Calculations on Sc substituting for Al next to Hf substituting for Al in aluminum nitride (AlN) (charge -1, spin 1, about Cs symmetry, nucleus: Al with 4 N at 1.88 to 1.90 Å, 5.39 Å from the atom with the most spin, mean of 2 alike) with r2SCAN on HSE06 geometries yield a ²⁷Al quadrupolar coupling constant of 1.88 MHz and a site spin magnetisation (Voronoi-cell integration) of 0.003 electrons.
With DD-PBE0 on HSE06 geometries, we obtain for Y substituting for Al next to C substituting for O in alpha-aluminium oxide (charge 0, spin 1, about C1 symmetry, nucleus: Al with 5 O at 1.84 to 2.02 Å and 1 C at 2.10 Å, 2.1 Å from the atom with the most spin) a ²⁷Al quadrupolar coupling constant of -3.96 MHz and a site spin magnetisation (Voronoi-cell integration) of 0.058 electrons.